bare W(110) slab, reaction Zr(NMe2)4 → C8H23N4Zr* + H* (by C-H scission; Zr(NMe2)4 = tetrakis(dimethylamido)zirconium) at a full inhibitor layer of (dimethylamino)trimethylsilane (bound by SiMe3(NMe2) → SiC5H14N* + ½ H2; 2.0 per nm²), less one molecule per cell,, 1.48 nm² cell; r²SCAN+rVV10 (remark: other bonds change too); reacting C-H distance at the transition state: 1.43 Å; reacting H-W distance at the transition state: 2.64 Å; reacting C-W distance at the transition state: 2.92 Å
bare Cu(111), reaction Hf(OtBu)4 → C16H35HfO4* + H* (by C-H scission; Hf(OtBu)4 = tetrakis(tert-butoxo)hafnium) at a full inhibitor layer of acetylacetone (enol) (bound by Hacac → C5H7O2* + ½ H2; 2.7 per nm²), less one molecule per cell,, 1.48 nm² cell; r²SCAN+rVV10 (remark: the inhibitors move aside, over an unknown barrier); reacting C-H distance at the transition state: 1.76 Å; reacting H-Cu distance at the transition state: 1.60 Å; reacting C-Cu distance at the transition state: 2.15 Å
bare Ru(0001) slab, reaction Ru(tmm)(CO)3 → C7H5O3Ru* + H* (by C-H scission; Ru(tmm)(CO)3 = tricarbonyl(trimethylenemethane)ruthenium) at a full inhibitor layer of HCOOH (bound by HCOOH → CHO2* + ½ H2; 7.6 per nm²), less one molecule per cell,, 1.57 nm² cell; r²SCAN+rVV10 (remark: an unconfirmed saddle; the inhibitors move aside, over an unknown barrier); reacting C-H distance at the transition state: 1.61 Å; reacting H-Ru distance at the transition state: 1.63 Å; reacting C-Ru distance at the transition state: 2.13 Å
bare Co(0001) slab, reaction CoCp2 → C10H9Co* + H* (by C-H scission; CoCp2 = bis(cyclopentadienyl)cobalt) at a full inhibitor layer of bis(dimethylamino)dimethylsilane (bound by SiMe2(NMe2)2 → SiC6H17N2* + ½ H2; 0.7 per nm²), 1.47 nm² cell; r²SCAN+rVV10 (remark: its electronic state is in doubt); reacting C-H distance at the transition state: 1.45 Å; reacting H-Co distance at the transition state: 1.54 Å; reacting C-Co distance at the transition state: 1.93 Å
bare Mo(110), reaction Mo(NMe2)4 → C8H23MoN4* + H* (by C-H scission; Mo(NMe2)4 = tetrakis(dimethylamido)molybdenum) at a full inhibitor layer of acetylacetone (enol) (bound by Hacac → C5H7O2* + ½ H2; 3.3 per nm²), 1.54 nm² cell; r²SCAN+rVV10 (remark: an unconfirmed saddle); reacting C-H distance at the transition state: 1.78 Å; reacting H-Mo distance at the transition state: 2.03 Å; reacting C-Mo distance at the transition state: 3.85 Å
clean TiN(100), reaction RuCp2 → C10H9Ru* + H* (by C-H scission, on the surface's metal atoms; RuCp2 = bis(cyclopentadienyl)ruthenium) at a full inhibitor layer of 3-hexyne (bound by hexyne → C6H9* + ½ H2; 2.8 per nm²), 1.78 nm² cell; r²SCAN+rVV10 (remark: an unconfirmed saddle); reacting C-H distance at the transition state: 1.66 Å; reacting H-Ti distance at the transition state: 2.25 Å; reacting C-Ti distance at the transition state: 2.25 Å